Calculated properties

GGA-PBEsol run on ramsdellite TiO2 (space group Pnma) finished: lowest q = 0 optical phonon frequency ν_opt (minus sign if imaginary) = 50.48 cm^-1, average ε∞ = 6.320, orientationally averaged refractive index in the long-wavelength limit = 2.514; vs measured: TiO2 (anatase, I41/amd): refractive index = 2.55 (visible); TiO2 (rutile, P42/mnm): electronic permittivity = 7.33 (low temperature)